{"formula": "4H-SiC", "sg": "P63mc", "case": "Mg on Si's site next to interstitial C, on the quasi-cubic site of Si, net spin 0 μB at charge 0 and 1 μB at charge -1", "xc": "r2SCAN meta-GGA", "remark": "such energies were too low in their lab check", "vertical emission energy if radiative (electron capture at charge 0) [eV]": 0.44, "vertical photoionization energy (electron release from charge -1) [eV]": 1.78, "vertical emission energy if radiative (hole capture at charge -1) [eV]": 0.83, "vertical photoionization energy (hole release from charge 0) [eV]": 2.17}
{"formula": "monoclinic ZrO2", "sg": "P21/c", "case": "Cl on O's site, on the O site with 3 Zr neighbours at a mean 2.09 Å, net spin 0 μB at charge +1 and 1 μB at charge 0", "xc": "DD-r2SCAN", "remark": "the host also self-traps holes; such values missed their lab check", "vertical emission energy if radiative (hole capture at charge 0) [eV]": 4.36}